Simulation summary

[DFT (LDA)] monoclinic Bi4Se3Te3 (space group P2/m), atomically thin sheet, 1L nanosheet: energy of formation = -0.25 eV/atom
[DFT (PBE)] monoclinic PdPtSi2 (space group P21/m): energy of formation = -0.62 eV/atom
[DFT (PBEsol)] CsCl-type AlFe: energy of formation = -0.36 eV/atom; vs expt.: formation enthalpy = -50 kJ/mol (B2)
[WC] trigonal VNbN2 (space group P3m1) (remark: doubtful: it includes the strain energy of another functional's geometry): energy of formation = -1.13 eV/atom